formula, system, theory, remark, IIR per cell (E ⊥ surface) [km/mol]
α-cristobalite SiO2(101) with a single-silanol density of 4.9 nm⁻², "band of the umbrella of CH3 bonded to Al (2 modes per cell) at the reacting site after the step Hf-O-H* + AlMe3 → Hf-O-AlMe2* + CH4 (earlier: HfCl4 binds at O-H and loses Cl as HCl, then H2O replaces the grafted group's Cl with OH, releasing HCl (three times)), 1.6 nm² cell", rev-vdW-DF2, not checked against measurements; the product may have lower forms, 26